The reaction Ta-O + H2O → Ta-OH + H-O of one molecule with one Ta-O bond in Ta<sub>2</sub>O<sub>5</sub> with an amorphous structure (at one 1.81 Å bond picked as typical, with the attacked Ta bonded to 5 O, and the leaving O to 2 Ta at an angle of 141° to the bond, before the molecule comes) was studied in r2SCAN+rVV10 (remark: a learned potential made the glass), where its net atomic charge on the attacked Ta (Bader) equals 2.90 e and its leaving O Bader charge equals -1.14 e.